DFT results

At the transition-state theory on optB88-vdW//r2SCAN+rVV10 level, the reaction [C4H9S]* + Si2Cl6 → Cl* + [C4H9S]Si(SiCl3)Cl2 at a full inhibitor layer of butanethiol (bound by BuSH → C4H9S* + ½ H2; 6.1 per nm²) on bare W(110) (1.48 nm² cell, gas at 10 Pa) (remark: not checked against measurements; an inhibitor lifts off the surface, over an unknown barrier; from a constrained structure, not a true saddle; with estimated vibrations) shows a log10 of the rate constant of the reaction from the adsorbed state in s⁻¹ (400 °C) of -13.3.

According to transition-state theory on HSE06-D3(BJ)//r2SCAN+rVV10, the reaction O-[C10H23Si]* + MoCl5 → O-MoCl4* + [C10H23Si]Cl at a full inhibitor layer of (dimethylamino)dimethyl(octyl)silane (bound by SiMe2(nOct)(NMe2) + H* → SiC10H23* + C2H7N; 2.8 per nm²), less one molecule per cell, on amorphous SiO2 with 4.1 OH per nm² (1.45 nm² cell, gas at 10 Pa) (remark: not checked against measurements; one patch of a glass that a learned potential made; the reference layer relaxed to a lower form; the slab has a lower form; with estimated vibrations) has a log10 of the rate constant of the reaction from the adsorbed state in s⁻¹ (400 °C) of -11.2.

According to transition-state theory on optB88-vdW//r2SCAN+rVV10, the reaction [C6H5N]H* + Hf(NMe2)4 → [C6H5N]Hf(NMe2)3* + HNMe2 (Hf(NMe2)4 = tetrakis(dimethylamido)hafnium) at a full inhibitor layer of aniline (bound by aniline → C6H6N* + ½ H2; 3.7 per nm²), less one molecule per cell, on clean Cu(110) surface (lateral cell area 1.08 nm², under 10 Pa of gas) (remark: not checked against measurements; with estimated vibrations) has a log10 of the rate constant of the reaction from the adsorbed state in s⁻¹ (250 °C) of 4.3.

At the transition-state theory on optB88-vdW//r2SCAN+rVV10 level, the reaction [C6H6N]* + ZrCl4 → Cl* + [C6H6N]ZrCl3 at a full inhibitor layer of aniline (bound by aniline + OH* → C6H6N* + H2O; 4.2 per nm²) on amorphous HfO2 film surface with an areal OH density of 6.7/nm² (lateral cell area 1.19 nm², under 10 Pa of gas) (remark: not checked against measurements; one patch of a glass that a learned potential made; with estimated vibrations) shows a log10 of the rate constant of the reaction from the adsorbed state in s⁻¹ (250 °C) of 1.1.

At the transition-state theory on optB88-vdW//r2SCAN+rVV10 level, the reaction [C5H6O2]H* + CoCp2 → [C5H6O2]Co(C5H5)* + CpH (CoCp2 = bis(cyclopentadienyl)cobalt) at a full inhibitor layer of acetylacetone (enol) (bound by Hacac → C5H7O2* + ½ H2; 2.5 per nm²) on clean Ru(0001) surface (lateral cell area 1.57 nm², under 10 Pa of gas) (remark: not checked against measurements; with estimated vibrations) shows a log10 of the rate constant of the reaction from the adsorbed state in s⁻¹ (250 °C) of -6.9.

According to transition-state theory on ωB97M-V//r2SCAN+rVV10, the reaction [C6H5N]H* + ZnEt2 → [C6H5N]ZnEt* + C2H6 (ZnEt2 = diethylzinc) at a full inhibitor layer of aniline (bound by aniline + OH* → C6H6N* + H2O; 4.5 per nm²), less one molecule per cell, on amorphous Al2O3 film surface with an areal OH density of 7.2/nm² (lateral cell area 1.11 nm², under 10 Pa of gas) (remark: not checked against measurements; an unconfirmed saddle; crowded by its periodic images; one patch of a glass that a learned potential made; the slab has a lower form; with estimated vibrations) has a log10 of the rate constant of the reaction from the adsorbed state in s⁻¹ (250 °C) of -2.7.

At the transition-state theory on optB88-vdW//r2SCAN+rVV10 level, the reaction [C6H6N]* + ZrCp(NMe2)3 → NMe2* + [C6H6N]Zr(C5H5)(NMe2)2* (ZrCp(NMe2)3 = (cyclopentadienyl)tris(dimethylamido)zirconium) at a full inhibitor layer of aniline (bound by aniline → C6H6N* + ½ H2; 4.5 per nm²), less one molecule per cell, on clean TiN(100) (lateral cell area 1.78 nm², under 10 Pa of gas) (remark: not checked against measurements; with estimated vibrations) shows a log10 of the rate constant of the reaction from the adsorbed state in s⁻¹ (250 °C) of -13.9.